First-principles data

Q: What does PBEsol give for a film, in (111) orientation, of SrF2 (strontium fluoride) (~10 Å thick, outermost F replaced by H)?
A: The calculated smallest direct gap is 4.706 eV.

Q: What does BLYP give for Li2PdAl (space group F-43m, cubic) (remark: doubtful)?
A: The density of states within about 0.4 eV of the Fermi level is 0.379 states/eV per atom.

Q: What does PBE give for PdNiGe2 (space group Pmn2_1, orthorhombic) (remark: doubtful: it includes the strain energy of another functional's geometry)?
A: The energy of formation is -0.3 eV/atom.

Q: What does LDA give for the (110) surface of TaTe4 (space group P4/mcc) (9.2 Å film)?
A: The work function is 4.2 eV.

Task: estimate the r2SCAN result for a sheet of TaMoSe4.
Answer: work function 5.6 eV

Task: estimate the LDA result for a neutral boron vacancy defect in LuNi2B2C (lutetium nickel borocarbide) (space group I4/mmm, tetragonal) (30-atom simulation cell).
Answer: mean outward shift of the defect site's first shell of neighbours -0.236 Å and largest shift of a host atom 0.236 Å

Task: estimate the PET-OMat-S (machine-learned potential) result for CuZnS2 (space group P3m1, trigonal).
Answer: lowest optical phonon at the zone centre (negative if imaginary) 66.74 cm⁻¹

Task: estimate the LDA result for the (001) surface of FeGa3 (space group P42/mnm) (16.2 Å film).
Answer: largest spin moment on one atom 1.379 μB